Computed values

Within DFT-r2SCAN, the (010) surface of Y2Co3Al9 (Cmcm) (no spin) is found to have an E_vac − E_F of 3.35 eV.

As4 Ge1 Hg2 Si1 (I-4, No. 82) was studied in DFT-PBEsol, where its atomic volume equals 24.5 A^3/atom.

Within r2SCAN+rVV10, the (100) facet of Be2 Ge1 P4 Si1 (I-4, No. 82) is found to have a surface energy γ of 1.39 J m-2.

type-I clathrate Ba4Si23 was studied in r2SCAN, Reuss's bound at 300 K, where its bulk modulus (Reuss bound) at room temperature calculated with r²SCAN equals 75.9 GPa. When it is measured, the bulk modulus is 93 GPa (type-I clathrate, Murnaghan fit of P-V data).

Within r2SCAN+rVV10, Hg2CdZnS4 (I-4) is found to have a total magnetic moment per atom of 0.00 Bohr magnetons per atom.

The (100) facet of half-Heusler TiNiSb was studied in r2SCAN+rVV10, where its surface energy γ equals 1.61 J m-2.

Cd3 S1 Te2 (P3m1, No. 156) was studied in DFT-r2SCAN, where its r2SCAN Boltzmann-transport lattice thermal conductivity κ_l along the best-conducting direction at room temperature equals 3.65 W m⁻¹ K⁻¹, its isotopically pure average lattice thermal conductivity at room temperature (r2SCAN, BTE) equals 3.64 W m⁻¹ K⁻¹, its relative weight of four-phonon processes in the scattering of heat-conducting phonons at room temperature (r2SCAN Boltzmann transport) equals 27.2 %, its phonon mean-free-path at a normalised accumulated thermal conductivity of 0.5 at room temperature (Peierls–Boltzmann equation, r²SCAN) equals 115.4 nm, its lattice thermal conductivity along the a axis at room temperature from the Boltzmann transport equation with r2SCAN equals 3.65 W m⁻¹ K⁻¹ and its b-axis κ_l at room temperature obtained by solving the BTE with the r²SCAN functional equals 3.65 W m⁻¹ K⁻¹.

kyawthuite (bismuth antimonate) was studied in DFT-r2SCAN, where its modulus of rigidity (G) equals 64 GPa and its Young's modulus equals 159 GPa.

Au1 Bi2 Tb1 (P4/nmm, No. 129) was studied in DFT-r2SCAN, where its formation enthalpy equals -0.57 eV/atom.

The (102) facet of Cu3 Ge1 Se4 (I-42m, No. 121) was studied in r2SCAN+rVV10, where its E_vac − E_F equals 5.30 eV.

Within DFT-r2SCAN, LiOH·H2O (C2/m, No. 12) is found to have a total magnetic moment per atom of 0.00 Bohr magnetons per atom.

Within DFT-HSE06, Mg2 N3 Nb1 (P21/c, No. 14) is found to have an atomic volume of 10.4 A^3/atom.

Al1 Cd1 Gd3 S7 (P63, No. 173) was studied in DFT-r2SCAN, where its volumetric mass density equals 5.32 g/cc, its ΔE vs. competing phases equals 46 meV/atom and its cohesive energy per atom equals 4.96 eV/atom.

Y2MgGa2 (P4/mbm) was studied in isotropic Eliashberg theory in r2SCAN, where its superconducting T_c within the isotropic approximation to Eliashberg theory equals 0.2 K.

Within DFT-r2SCAN, Au3 Si1 (R-3m, No. 166) (spin-restricted) is found to have a formation enthalpy of 0.10 eV/atom.

Ca3Al2Ge3O12 garnet was studied in r2SCANh, where its ion-clamped dielectric constant equals 3.19, its min ω_opt(Γ) equals 139 cm^-1 and its highest optical phonon frequency for q → 0 including the nonanalytic term equals 860 cm^-1.

Ba4 O6 Sn1 (R-3c, No. 167) was studied in DFT-r2SCAN, where its modulus of rigidity (G) equals 39 GPa and its Young's modulus equals 101 GPa.

C5 Ga4 Ta2 (R-3m, No. 166) was studied in DFT-r2SCAN, where its modulus of rigidity (G) equals 130 GPa and its Young's modulus equals 317 GPa.

Li2MgGeO4 (Pmn21) was studied in r2SCANh, where its formation enthalpy equals -2.37 eV/atom.

nickel(III) oxide (Ni2O3) (R-3c, No. 167) was studied in DFT-r2SCAN, where its intermediate-to-maximum principal plasma frequency ratio equals 1, its flat-surface solar absorptance equals 53 %, its light transmittance τ_v of a layer of thickness 10 nm under daylight illumination equals 41 %, its negative of the ratio of the real to the imaginary part of the permittivity at 633 nm equals 0.00, its reflectance R at λ = 633 nm equals 32 % and its reflectance difference between polarizations at 633 nm equals 2 points.

Be1 Ta1 (Cmcm, No. 63) was studied in DFT-r2SCAN, where its atomic volume equals 13.0 A^3/atom.

Within DFT-HSE06, Au3 Bi4 La3 (I-43d, No. 220) is found to have a computed E_g of 0.73 eV.

Within HSE06 with spin-orbit coupling where it matters, at 300 K, ZnMoN2 (P63/mmc) (carriers: electrons) is found to have a conduction-band DOS effective mass from HSE06 of 1.74 mₑ.

Within Meep, on r2SCAN+U with the gap of HSE06, ordered inverse spinel manganese orthotitanate is found to have a wire grid polarizer contrast ratio at 365 nm of 4.0 dB and a 365 nm transmittance as a wire-grid polarizer of 88 %.

Ga3SiCN3 (Pm) was studied in DFT-r2SCAN, where its volumetric mass density equals 5.47 g/cc, its ΔE vs. competing phases equals 58 meV/atom and its cohesive energy per atom equals 4.97 eV/atom.

Within DFT-r2SCAN, Sr3CaHg (Cm) is found to have a formation enthalpy of -0.26 eV/atom.

K1 Te2 Y1 (R-3m, No. 166) was studied in r2SCAN+rVV10, where its lattice thermal conductivity along the a axis at room temperature from the Boltzmann transport equation with r2SCAN equals 4.20 W m⁻¹ K⁻¹, its b-axis κ_l at room temperature obtained by solving the BTE with the r²SCAN functional equals 4.20 W m⁻¹ K⁻¹, its c-axis phonon thermal conductivity κ_ph at room temperature (Boltzmann transport equation, r²SCAN meta-GGA) equals 2.42 W m⁻¹ K⁻¹, its phonon mean-free-path at a normalised accumulated thermal conductivity of 0.5 at room temperature (Peierls–Boltzmann equation, r²SCAN) equals 19.2 nm, its isotopically pure average lattice thermal conductivity at room temperature (r2SCAN, BTE) equals 3.68 W m⁻¹ K⁻¹ and its relative weight of four-phonon processes in the scattering of heat-conducting phonons at room temperature (r2SCAN Boltzmann transport) equals 11.2 %.

Ti8ON7 (Fm-3m) was studied in r2SCAN+DMFT at 600 K with no U on the anions, paramagnetic, from the conductivity under 0.5 eV, where its plasma energy ħω_p from σ_1(ω) below 0.5 eV in dynamical mean-field theory equals 5.29 eV.

Within DFT-r2SCAN, Mg1 Si2 Y2 (P4/mbm, No. 127) is found to have a computed E_g of 0.00 eV.

Ga1 O3 Sc1 (Pnma, No. 62) was studied in DFT-r2SCAN, where its r2SCAN Boltzmann-transport lattice thermal conductivity κ_l along the best-conducting direction at room temperature equals 5.41 W m⁻¹ K⁻¹.

Within r2SCAN+rVV10, H3 Nb4 S6 Se2 (P-6m2, No. 187) (remark: the magnetic order is undecided) is found to have a maximum local magnetic moment of 0.44 Bohr magnetons, a μ_0M_s of 0.04 T, a magnitude of the spin polarization at the Fermi level of 68 % and an energy by which FM order is favored over the best competing order of -3 meV per magnetic atom.

Al2 Ca3 P4 (C2/c, No. 15) was studied in DFT-r2SCAN, where its total magnetic moment per atom equals 0.00 Bohr magnetons per atom.